Simulation summary

MgZn₂S₃ (010) surface [#8], thickness t = 17.2 Å
functional: SCAN
remark: doubtful: it includes the strain energy of another functional's geometry
E_surf: 0.6 J/m^2

Ti₂CSi (100) surface [#44], thickness t = 7.3 Å
functional: PET-OMAD-S (machine-learned potential)
E_surf: 2.3 J/m^2

FeTeSe [Pmn21], (100) surface, 5.6 Å film
functional: PET-OMAD-S (machine-learned potential)
E_surf: 1.1 J/m^2

Mn2NiAu [P4/mmm], (110) surface, 4.2 Å film
functional: LDA
E_surf: 2.2 J/m^2

Co₂Cu₂Al (001) surface [#139], thickness t = 14.6 Å
functional: PET-OMat-S (machine-learned potential)
E_surf: 1.6 J/m^2

monoclinic Ga₂O₃ (100) surface, thickness t = 5.9 Å
functional: PBE
remark: doubtful: it includes the strain energy of another functional's geometry
E_surf: 0.4 J/m^2

NiCu₆ (100) surface [#12], thickness t = 8.3 Å
functional: LDA
remark: doubtful: it includes the strain energy of another functional's geometry
E_surf: 2.0 J/m^2

TiMoC (112̄0) surface [#156], thickness t = 7.5 Å
functional: PBEsol
remark: doubtful: it includes the strain energy of another functional's geometry
E_surf: 3.3 J/m^2

ZrTaC2 [P4/mmm], (110) surface, 6.9 Å film
functional: PET-MAD-S 1.6 (machine-learned potential)
E_surf: 1.7 J/m^2

D022-TiGa₃ (100) surface, thickness t = 3.8 Å
functional: SevenNet-l3i5 (machine-learned potential)
E_surf: 1.2 J/m^2

NbWMo₂ (010) surface [#35], thickness t = 6.8 Å
functional: WC
remark: doubtful: it includes the strain energy of another functional's geometry
E_surf: 3.3 J/m^2

RbYS₂ (112̄0) surface [#166], thickness t = 4.1 Å
functional: r²SCAN
E_surf: 0.5 J/m^2

BaFe₂S₃ (110) surface [#63], thickness t = 20.3 Å
functional: PBE
remark: doubtful
E_surf: 0.3 J/m^2

SrCaGe (100) surface [#62], thickness t = 8.2 Å
functional: PET-MAD-S 1.6 (machine-learned potential)
E_surf: 0.7 J/m^2

MgZn4O5 [I4/mmm], (110) surface, 4.3 Å film
functional: MACE-MPA-0+D3(BJ) (machine-learned potential)
E_surf: 1.0 J/m^2

ordered PbS₀.₇₅Te₀.₂₅ (100) surface [#12], thickness t = 21.3 Å
functional: MACE-MPA-0 (machine-learned potential)
E_surf: 0.3 J/m^2